Calculated properties

* ferroelectric lithium metaniobate, +1.6% biaxial strain in the (10-10) plane: HSE06@PBE calculated band gap 5.35 eV [experiment: unstrained LiNbO3 (R3c): optical gap 3.78 eV (single crystal, indirect, non-reduced crystal, optical absorption)]
* orthorhombic TaTi2Co8Ni (Pmm2): MACE-MPA-0 (machine-learned potential) lowest optical phonon at the zone centre (negative if imaginary) 100.0 cm⁻¹
* ScGe2SbTe5 (P3m1), -2.4% biaxial strain in the (0001) plane, other dimensions held: B3LYP (remark: doubtful: it includes the strain energy of another functional's geometry) energy relative to the unstrained cell 23.14 meV/atom
* tetragonal LuCr4Ge2 (P4_2/mnm): PBE volume 15.0 Å³/atom